theta-Al2O3 (C2/m), vacancy–hafnium complex (v_Al–Hf_Al), charge -1, spin 1/2, on the Al site with 4 O at a mean 1.77 Å and the Al site with 6 O at a mean 1.93 Å, about Cs symmetry, nucleus: Al with 6 O at 1.84 to 1.97 Å, part of the defect, 3.48 Å from the atom with the most spin / PBEsol on HSE06 geometries (remark: the isotropic part lacks core polarization) / isotropic ²⁷Al hyperfine coupling a: -1.59 MHz / axial ²⁷Al hyperfine coupling b (A∥ = a + 2b): 0.37 MHz
amorphous In2O3, In atom (bonded to 5 O and 1 H; to 6 O without the defect; 2.04 Å from the defect) at an O vacancy holding two H (charge 0; as two H on metals; the missing O was bonded to 4 In; nearest metals In at 2.1 Å, In at 2.2 Å, In at 2.4 Å, In at 2.9 Å and In at 3.9 Å) / r2SCAN (remark: such values missed their lab check, which had only other elements; a learned potential made the glass) / quadrupole coupling C_Q of ¹¹⁵In: -214 MHz / field-gradient asymmetry η: 0.55
clean Si(001)-2×1, reaction SiHCl3(g) → SiCl3* + H* (dissociative adsorption) at facing atoms of two dimer rows (bare Si and bare Si), 2.36 nm² cell / HSE06-D3(BJ)//r2SCAN+rVV10 (remark: r2SCAN+rVV10 missed its lab check on barriers; a bare dimer is flat rather than buckled in some state; a spin crossing wasn't calculated) / activation barrier (from the adsorbed state): 0.91 eV / transition-state energy (relative to the separated reactants): 0.31 eV / reverse barrier: 2.65 eV / overall barrier (largest rise from any state to a later one): 0.91 eV
non-crystalline In-Zn oxide of metal composition In:Zn = 1:2, O atom (bonded to 2 In and 2 Zn; 2.89 Å from the defect) at interstitial H (charge -1; as H on metal; nearest metals Zn at 1.8 Å, In at 2.0 Å, In at 2.1 Å, Zn at 2.9 Å and Zn at 2.9 Å) / LAK on r2SCAN geometries (remark: such values missed their lab check; a learned potential made the glass; usually not the lowest form at this charge; includes a lasting rearrangement of the glass) / quadrupole coupling C_Q of ¹⁷O: -0.95 MHz